DFT results

Formula; Symmetry; Case; Functional; Result
tetragonal tin monophosphide; -; -2% biaxial strain parallel to (001); DFT-PBEsol; "D(E) averaged from about 0.2 eV below to about 0.2 eV above EF 0.242 states/eV per atom; average vF 13.57 10⁵ m/s"
YScAlN3; Imm2, orthorhombic; -; DFT-PBEsol; calculated band gap 0.46 eV
Hf3ZrC3As; Pmmm, orthorhombic; -; MACE-MPA-0 (machine-learned potential); bulk modulus K 193 GPa
MnCoNi6; P4/mmm, tetragonal; uniaxial strain ∥ [110]: -1%; DFT-PBEsol; average strain perpendicular to the loading direction 0.269 %